First-principles data

Crystal	Case	Theory	Remark	Result
hydrogenated amorphous silicon nitride (SiN:H) with 20% H (modelled as Si44N62H26)	one Ne atom, at one cell's lowest site, centred 2.12 Å from the nearest atom of the undisturbed glass, closest contact Ne to H 2.16 Å, at rest	r²SCAN+rVV10	the glass is a bond-switching model	Bader charge on Ne -0.04 e; max. glass-atom displacement 0.21 angstrom; strain energy stored in the glass 0.01 eV
AlN (amorphous)	one Ne atom, at one cell's bottleneck, in a ring of 4 Al and 4 N atoms, centred 1.68 Å from the nearest atom of the undisturbed glass, closest contact Ne to Al 2.04 Å, at the transition state	r²SCAN+rVV10	a learned potential made the glass; bonds of the glass change	Bader charge on Ne -0.12 e; max. glass-atom displacement 1.07 angstrom; strain energy stored in the glass 1.14 eV; residual strain energy after gas removal 0.42 eV
ZrO2 (amorphous)	one Ne atom, at one cell's lowest site, centred 2.32 Å from the nearest atom of the undisturbed glass, closest contact Ne to O 2.48 Å, at rest	r²SCAN+rVV10	a learned potential made the glass	Bader charge on Ne -0.05 e; max. glass-atom displacement 0.16 angstrom; strain energy stored in the glass 0.07 eV
Si2N2O (amorphous)	one Ne atom, at one cell's lowest site, centred 2.56 Å from the nearest atom of the undisturbed glass, closest contact Ne to O 2.62 Å, at rest	r²SCAN+rVV10	a learned potential made the glass	Bader charge on Ne -0.03 e; max. glass-atom displacement 0.06 angstrom; strain energy stored in the glass 0.01 eV
hydrogenated amorphous carbon with 36 atomic percent hydrogen (simulated as C96H54)	one Ne atom, at one cell's lowest site, centred 2.69 Å from the nearest atom of the undisturbed glass, closest contact Ne to H 2.70 Å, at rest	r²SCAN+rVV10	the glass is a bond-switching model	Bader charge on Ne -0.02 e; max. glass-atom displacement 0.01 angstrom; strain energy stored in the glass 0.00 eV
Si3N4 (amorphous)	one Ne atom, at one cell's bottleneck, in a ring of 5 Si and 5 N atoms, centred 2.01 Å from the nearest atom of the undisturbed glass, closest contact Ne to N 2.23 Å, at the transition state	r²SCAN+rVV10	a learned potential made the glass	Bader charge on Ne -0.09 e; max. glass-atom displacement 0.26 angstrom; strain energy stored in the glass 0.67 eV
a-SiOCN containing 11 at.% H (Si40O40N18C10H14 cell)	one Ne atom, at one cell's bottleneck, in a ring of 7 Si, 2 N and 5 O atoms, centred 1.73 Å from the nearest atom of the undisturbed glass, closest contact Ne to O 2.31 Å, at the transition state	r²SCAN+rVV10	the glass is a bond-switching model	Bader charge on Ne -0.04 e; max. glass-atom displacement 1.27 angstrom; strain energy stored in the glass 0.43 eV
a-SiO2 (normal density, bond-switching model)	one Ne atom, at one cell's lowest site, centred 3.09 Å from the nearest atom of the undisturbed glass, closest contact Ne to O 3.09 Å, at rest	r²SCAN+rVV10	the glass is a bond-switching model	Bader charge on Ne -0.01 e; max. glass-atom displacement 0.02 angstrom; strain energy stored in the glass 0.00 eV